A (10-11) slab of trigonal Li2ZrF6 (6.3 Å film) was studied in HSE06, where its electron affinity equals 2.44 eV.
Within HSE06, a (100) slab of HfMoN (space group P4/nmm) (9.5 Å film) is found to have a vacuum work function of 3.36 eV.
Within optB86b-vdW, palladium incorporated on the iridium sublattice in ScIrO4 (space group P21/c) (1 in 8) (remark: doubtful: it includes the strain energy of another functional's geometry) is found to have a substitution energy E_sub of 1.26 eV.
Within LAK, HfTa3C4 (space group Cmmm) is found to have a density of states within about 0.4 eV of the Fermi energy of 0.266 states/eV per atom.
Within PBEsol, the neutral silver vacancy in CsMgAgSe2 (space group C2/m) (30-atom cell) is found to have a total magnetic moment per cell of 0.999 μB and a highest spin moment of any atom of 0.251 μB.
Neutral interstitial hydrogen in BaSbAsO6 (space group P312) (27-atom cell) was studied in LDA, where its total magnetic moment per cell equals 0.988 μB and its highest spin moment of any atom equals 0.213 μB.
Y2Ir6AlB3 (space group P-6m2) was studied in LDA (remark: doubtful: it includes the strain energy of another functional's geometry), where its alloy formation enthalpy from the P6/mmm parent compounds YIr3B2 and YIr3Al2 equals 56.91 meV per atom.
Within r2SCAN, a (010) slab of ordered Cd0.8Hg0.2S0.6Se0.4 (space group R3m) (6.3 Å film) is found to have a calculated E_gap of 1.78 eV.
Within r2SCAN, Ba2Ca2Ag4TeS3F4 (space group I4mm) is found to have a harmonic average of the effective mass of holes over crystal directions of 0.746 mₑ and an alloy formation enthalpy from the P4mm parent compounds BaCaAg2Te2F2 and BaCaAg2S2F2 of 27.31 meV per atom.
Within LDA, zinc incorporated on the nickel sublattice in ScNi2Al3 (space group P63/mmc) (1 in 16) (remark: doubtful: it includes the strain energy of another functional's geometry) is found to have a substitution energy E_sub of 1.24 eV.
Within HSEsol, bismuth incorporated on the antimony sublattice in Ba3MnSb2O9 (space group P-3m1) (1 in 4) is found to have a total magnetic moment per cell of 8 μB and a highest spin moment of any atom of 4.517 μB.
As substituting for Pt in A15 Mo3Pt (space group Pm-3n) (12.5% As) was studied in HSE12s, where its density of states within about 0.4 eV of the Fermi energy equals 0.734 states/eV per atom.
Within HSE06, the neutral sulfur vacancy (next to 1 Cd and 3 Zn) in ordered Cd0.4Zn0.6S0.6Se0.4 (space group Cm) (30-atom cell, from the pure elements) (remark: doubtful: it includes the strain energy of another functional's geometry) is found to have a formation enthalpy of 3.41 eV.
Within r2SCAN, Mo9Pt2Ag (space group P2/m) is found to have a density of states within about 0.4 eV of the Fermi energy of 0.745 states/eV per atom.
Within HSEsol, a (001) slab of NaCl-type NdP (5.8 Å film) is found to have a net magnetic moment μ of 1.50 μ_B/atom.
Within LDA, MnHg3Se4 (space group P-43m) is found to have a density of states within about 0.4 eV of the Fermi energy of 0.080 states/eV per atom, a spin polarisation of the electronic states near the Fermi level of 72.21 % and a highest spin moment of any atom of 4.355 μB.
Cadmium incorporated on the aluminum sublattice (7-fold site) in SrZn2Al5 (space group Immm) (1 in 20) was studied in optB88-vdW (remark: doubtful: it includes the strain energy of another functional's geometry), where its substitution energy E_sub equals 0.12 eV.
Within PET-OMat-S (machine-learned potential), Ru3RhCo3 (space group R3m) is found to have an elastic stiffness constant C44 of 116.4 GPa, a ν_H of 0.255, a longitudinal wave velocity of the polycrystalline aggregate of 6.074 km/s, a v_t (polycrystal) of 3.483 km/s and a Debye temperature from elastic wave velocities of 493.0 K.
Within r2SCAN, a (10-11) slab of W7Cr6 (space group R-3m) (12.4 Å film) is found to have an average distance from each atom to its closest neighbor of 2.462 Å, a film thickness t from the outermost nuclear positions of 11.36 Å and a separation of the closest pair of atoms of 2.195 Å.
ordered Al0.5In1.5Cu (space group Fmm2) was studied in PBEsol, where its reflectivity at 589 nm equals 81.17 %, its real part of the complex refractive index at 589 nm equals 2.182, its k (589 nm) equals 6.019, its real part of the complex refractive index at 193 nm equals 0.435 and its k (193 nm) equals 1.985.
The (11-20) surface of PtAg2Cu4 (space group R3m) (4.1 Å film) was studied in rev-vdW-DF2, where its calculated E_gap equals 0.00 eV.
Neutral zirconium on the barium site in Ba2LaZrO6 (space group C2/m) (30-atom cell, from the pure elements) was studied in WC (remark: doubtful: it includes the strain energy of another functional's geometry), where its formation enthalpy equals -4.40 eV.
The neutral calcium vacancy (site 1 of 2) in Ba5Sr4Ca4 (space group P-1) (26-atom cell, from the pure elements) was studied in HSE06 (remark: doubtful: it includes the strain energy of another functional's geometry), where its formation enthalpy equals 0.69 eV.
Within OFR2, zirconium incorporated on the niobium sublattice in NbIr2Rh (space group P4/mmm) (1 in 8) is found to have a density of states within about 0.4 eV of the Fermi energy of 0.488 states/eV per atom.
Within PBEsol, a neutral In vacancy (next to 6 In and 8 Pd) in IrPd3In4 (space group P4/mmm) (32-atom cell) is found to have a density of states within about 0.4 eV of the Fermi energy of 0.377 states/eV per atom.
Tantalum incorporated on the molybdenum sublattice (site 2 of 2) in Ca3MoO6 (space group R-3) (1 in 4) was studied in PBEsol, where its total magnetic moment per cell equals 1 μB and its highest spin moment of any atom equals 0.095 μB.
Within r2SCAN, phosphorus incorporated on the nitrogen sublattice (site 5 of 6) in TaMo7N8 (space group Cm) (1 in 16) is found to have a unit cell dimension a of 10.15 Å, a lattice parameter b of 5.819 Å, a c lattice constant of 5.683 Å, an average of the 6 shortest interatomic distances from the doping site of 2.368 Å and a per-atom volume change ΔV/V_0 of 3.126 %.
Within HSE03, RhCo3 (space group P63/mmc) (remark: doubtful: the cells may be in different spin or electronic states, so their differences needn't come from the stated change) is found to have a density of states within about 0.2 eV of the Fermi energy of 0.577 states/eV per atom, a spin polarisation of the electronic states near the Fermi level of -58.89 % and a highest spin moment of any atom of 2.147 μB.
A (110) slab of MgYAuAg (about 7 Å thick, with In for the outermost Ag) was studied in r2SCAN, where its vacuum work function equals 3.85 eV.
The neutral molybdenum vacancy (14-fold site) in Hf5Mo5Ge6 (space group P321) (32-atom cell, from the pure elements) was studied in HSE06 (remark: doubtful: it includes the strain energy of another functional's geometry), where its formation enthalpy equals 0.72 eV.
Within revTPSS, ZrNbSe3Te (space group Pm) (remark: doubtful: it includes the strain energy of another functional's geometry) is found to have a ΔH_f of -0.99 eV per atom.
Within LDA, a (001) slab of AgAl3 (space group P4/nmm) (15.8 Å film) is found to have a density of states within about 0.2 eV of the Fermi energy of 0.360 states/eV per atom.